DFT results

compound	space group	system	method	remark	isotropic ⁷³Ge hyperfine constant [MHz]	b(⁷³Ge) (hyperfine tensor with A∥ = a + 2b) [MHz]
alpha-Ge	-	substitutional silicon impurity next to a substitutional nitrogen impurity, at the measured lattice, charge 0, spin 1/2, about Cs symmetry, nucleus: Ge with 4 Ge at 2.45 Å, 6.17 Å from the atom with the most spin, mean of 2 alike	r2SCAN on HSE06 geometries	the isotropic part lacks core polarization	-8.39	-1.13
zinc-blende SiGe	F-43m	Au on Si's site, an ordered alloy, charge +1, spin 1, about C1 symmetry, nucleus: Ge with 3 Si at 2.39 to 2.40 Å and 1 Au at 2.50 Å, 2.5 Å from the atom with the most spin	r2SCAN on HSE06 geometries	the ground state is unsure; the isotropic part lacks core polarization	-18.0	-6.42
rutile GeO2	P42/mnm	N on O's site next to N on O's site, charge 0, spin 1, about C2h symmetry, nucleus: Ge with 5 O at 1.86 to 1.92 Å and 1 N at 1.91 Å, 1.91 Å from the atom with the most spin, mean of 4 alike	PBEsol on HSE06 geometries	the isotropic part lacks core polarization	9.13	0.18